PBEsol run on Ga4Al3PAs6 (space group R3m), -3% uniaxial strain along [0001] finished: elastic strain energy = 8.401 meV atom⁻¹, σ (uniaxial, tension positive) = -3.986 GPa
r²SCAN run on InAl3P3As (space group Pmm2), +0.75% biaxial strain in the (001) plane finished: elastic strain energy = 0.941 meV atom⁻¹, mean in-plane normal stress in the tension-positive convention = 0.894 GPa